Calculations on neutral V_{Si} (next to 3 Ge, 2 Si, 1 Ta and 4 W) in Ta2W3Ge5Si5 [Cm, monoclinic] (45-atom cell) with GGA-PBE yield an electronic density of states near the Fermi level (within about 0.4 eV) of 0.273 states/eV per atom.
Calculations on the (11-20) surface of GaAl2Sb3 [P3m1] (6.5 Å film) with WC yield an ionization energy of 4.75 eV.
With revPBE+D3(BJ), we obtain for KRbAl2Ge2O8 [P3] (remark: doubtful) a hole eff. mass (directional harmonic avg.) of 2.349 m₀.
Calculations on neutral S_{i} in ordered GaSe0.5S0.5 [P-3m1, trigonal] (32-atom cell) with HSE06@PBE yield a computed largest Eg near the Fermi energy of 1.769 eV and a computed HOMO-LUMO gap of 1.769 eV.
With GGA-PBEsol, we obtain for the (010) facet of HfSiO4 [Cmmm, orthorhombic] (13.0 Å film) a computed direct band gap of 1.542 eV.
With DFT-LDA, we obtain for a 2D form of TaPtAs2Br2 [Pm, monoclinic] (2 layers) a computed Eg of 0.00 eV.
With RPBE, we obtain for GeSiN2O [P21, monoclinic] (remark: doubtful: it includes the strain energy of another functional's geometry) a heat of formation of -0.86 eV atom⁻¹.
Calculations on the (10-10) surface of Hf2TiN3 [P-3m1] (10.8 Å film) with GGA-PBE yield an electronic density of states near the Fermi level (within about 0.2 eV) of 0.367 states/eV per atom.
Calculations on the (101) surface of AuTl2 [I4/mcm] (6.8 Å film) with GGA-PBE yield a ⟨dNN⟩ of 2.902 angstrom, a vertical distance between the film's topmost and bottommost nuclei of 5.399 angstrom and a smallest interatomic separation of 2.836 angstrom.
Calculations on TiFeCo2 [Fm-3m, cubic] with GGA-PBE (remark: doubtful: it includes the strain energy of another functional's geometry) yield an excess enthalpy over a mechanical mixture of Pm-3m TiCo and Pm-3m FeCo of -101.0 meV per atom.
With mBJ, we obtain for ScAl4InN6 [Cm, monoclinic] a computed Eg of 3.29 eV.
Calculations on RuCoAl2 [P4/mmm, tetragonal] with r2SCAN meta-GGA yield an electronic density of states near the Fermi level (within about 0.4 eV) of 0.523 states/eV per atom.
With HSE06 hybrid DFT, we obtain for a 2D form of CuI [P3m1, trigonal] (2 layers) an ionization energy of 5.56 eV. Experimentally, CuI (F-43m) has an ionisation energy of 6 eV (photoemission threshold).
Calculations on a neutral Ni vacancy in CoNiSi4 [P4/mmm] (24-atom cell) with GGA-PBEsol yield an average outward movement of the atoms coordinating the defect site of -0.059 angstrom and a largest displacement magnitude among host-lattice atoms of 0.060 angstrom.
With GGA-PBE, we obtain for CaGa4O7 [C2/c] a heat of formation of -2.08 eV atom⁻¹.
Calculations on F substituting for N (next to 6 Ti) in Ti3HfCN3 [P4/mmm] (1 in 12) with DFT-LDA yield an electronic density of states near the Fermi level (within about 0.4 eV) of 0.372 states/eV per atom.